According to r2SCAN+rVV10, the band of the O-H stretch of weakly hydrogen-bonded OH bonded to two Zn (one mode per cell) at the reacting site before the step O-H* + O-MoO2Cl* → (O)2MoO2* + HCl (earlier: MoO2Cl2 binds at O-H and loses Cl as HCl) on amorphous InGaZnO₄ slab bearing 6.9 OH per square nanometer of surface (cell area 1.2 nm²) (remark: one small patch, and a learned potential made the glass) has a mean length of the stretching bonds of 0.965 Å, a Cartesian force constant between the bond's two atoms (along the bond) of 48.0 eV/Å² and a hydrogen-bond length from H to Cl of 2.57 Å.
According to rev-vdW-DF2, the band of the Si-O stretch of OH bonded to Si (the higher in wavenumber of 2 such; one mode per cell) at the reacting site after the step O-SiH3* + H2O → O-SiH2(OH)* + H2 (earlier: SiH3(NiPr2) binds at O-H and loses NiPr2 as HNiPr2) on SiO₂(101) (α-cristobalite, 4.9 single silanols/nm²) (cell area 1.6 nm²) (remark: the product may have lower forms) has a mean length of the stretching bonds of 1.630 Å.
At the PBEsol level, the band of the Ge-H stretch of GeH3 bonded to Si (the higher in wavenumber of 2 such; one mode per cell) at the reacting site after the step GeH4(g) → GeH3* + H* (at the two atoms of one dimer (bare Si and bare Sn)) on clean, 2×1-reconstructed (001) face of silicon (cell area 2.4 nm²) (remark: the product may have lower forms) shows a mean length of the stretching bonds of 1.537 Å.